First-principles data

- amorphous InGaZnO4, O atom (bonded to 3 In and 1 Ga at 1.90 to 2.37 Å), defect-free, quenched sample 3: LAK on r²SCAN geometries (remark: such values missed their lab check; a learned potential made the glass; the sign means little, as η is near 1) electric quadrupole coupling constant C_Q of the O-17 nucleus 2.55 MHz